First-principles data

| formula | symmetry | system | theory | remark | result |
|---|---|---|---|---|---|
| cubic Rh | Fm3̄m | iodine atoms randomly occupying rhodium lattice sites, 2.9 per 100 lattice sites | PBEsol | - | density of states at the Fermi level 1.3 states/(eV atom) |
| tetragonal TaP | I4₁md | unsupported (100) film with a thickness of 1.83 nm, made, 11 atomic layers | r2SCAN | magnetic here, unlike the bulk, perhaps spuriously; functionals differ widely on its moments | density of states at the Fermi level 0.166 states/(eV atom) |
| orthorhombic TiSi | Pnma | C atoms randomly occupying interstitial sites, 6.2 per 100 lattice sites | PBEsol | the interstitials may not be on their most stable site | density of states at the Fermi level 0.41 states/(eV atom) |
| cubic Ir | Fm3̄m | gallium atoms randomly occupying iridium lattice sites, 2.9 per 100 lattice sites | LDA on PBEsol geometries | - | density of states at the Fermi level 0.88 states/(eV atom) |
| orthorhombic Cu₃Al | Pmmn | isolated [100] wire in vacuum, 0.94 nm in diameter,, with the a axis shorter than b, 24 atoms per repeat, as Al6Cu18 | r2SCAN | - | density of states at the Fermi level 0.304 states/(eV atom) |
| tetragonal NbP | I4₁md | unsupported (100) film with a thickness of 0.67 nm, made, 4 atomic layers, with 2.6 N atoms/nm² adsorbed in an ordered layer on the top face | PBEsol + non-self-consistent spin-orbit coupling on rescaled r2SCAN geometries | functionals differ widely on its moments | density of states at the Fermi level (per atom of the conductor) 0.762 states/(eV atom) |
| tetragonal FeSi₂ | P4/mmm | randomly located silicon vacancy defects (V_Si), 6.2 per 100 lattice sites, or 9% of the Si sites, begun with parallel moments | PBEsol | not fully relaxed | density of states at the Fermi level 0.35 states/(eV atom) |
| hexagonal TaN | P6̄m2 | unsupported (0001) film with a thickness of 3.03 nm, made, 21 atomic layers, both faces Ta-terminated | PBEsol + non-self-consistent spin-orbit coupling on rescaled r2SCAN geometries | functionals differ widely on its moments | density of states at the Fermi level 0.151 states/(eV atom) |